Sr4AlSi3 [Pmm2] by r²SCAN → D(E_F) 0.25 per eV per atom
MoNbHf [#74] by r²SCAN → D(E_F) 0.92 per eV per atom
NiCo9V2 [#123] by r²SCAN → D(E_F) 0.92 per eV per atom
AlTi4AsN2 [#187] by r²SCAN → D(E_F) 0.44 per eV per atom